Calculated properties

According to DFT-HSE06, an O vacancy with added 2 H near the interface of amorphous Al2O3 on amorphous InGaZnO4 (2.4 Å into the amorphous InGaZnO4 from interface 1) (remark: one site in one model; a nearby site is lower; a lower state of another sort isn't counted; a lower structure may be missing; the passivant doesn't stay bonded at the defect; includes a wider rearrangement of the stack; not checked against measurements) has a total detachment energy of 2 H to free atoms, Fermi level at the valence band edge of amorphous InGaZnO$_{4}$ of 10.70 eV and a binding energy of 2 H relative to free atoms (positive = bound), with the Fermi level at midgap of amorphous InGaZnO$_{4}$ of 8.07 eV. According to DFT-HSE06, model 2 of an O vacancy with added 2 H near the a-SiO$_{2}$/a-InGaZnO$_{4}$ interface (at a depth of 5.7 Å in amorphous SiO$_{2}$ from interface 2) (remark: one site in one model; the passivant doesn't stay bonded at the defect; includes a wider rearrangement of the stack; an unsure charge correction; not checked against measurements) has a total detachment energy of 2 H to free atoms, Fermi level at the valence band edge of amorphous InGaZnO$_{4}$ of 10.26 eV and a binding energy of 2 H relative to free atoms (positive = bound), with the Fermi level at midgap of amorphous InGaZnO$_{4}$ of 7.64 eV. At the HISS level, O vacancy with 2 added H atoms near the amorphous Al$_{2}$O$_{3}$/amorphous InGaZn$_{4}$O$_{7}$ interface (at a depth of 0.4 Å in amorphous Al$_{2}$O$_{3}$ from interface 2) (remark: one site in one model; a nearby site is lower; a lower state of another sort isn't counted; includes a wider rearrangement of the stack; an unsure charge correction; a lower structure may be missing; not checked against measurements) shows a total energy gain from adding 2 free H atoms, charge state +2 throughout of 4.48 eV and an energy required to remove 2 H as free atoms, with E$_{F}$ at the CBM of amorphous InGaZn$_{4}$O$_{7}$ of 4.48 eV. According to DFT-r2SCAN, an O vacancy with added 2 H near the interface of amorphous HfO2 on amorphous InGa3Zn2O8 (5.8 Å into the amorphous HfO2 from interface 1) (remark: one site in one model; a lower structure may be missing; not checked against measurements) has a total energy gain from adding 2 free H atoms, charge state +2 throughout of 4.82 eV.